Simulation summary

1. Ta4Nb4Mo3 [C2/m, monoclinic]: r²SCAN 450 nm reflectance 55 %, 550 nm reflectance 58 %, 633 nm reflectance 58 %, 650 nm reflectance 58 %
2. Ca5In4Al [P4/mmm]: r²SCAN 450 nm reflectance 60 %, 550 nm reflectance 55 %, 633 nm reflectance 67 %, 650 nm reflectance 66 %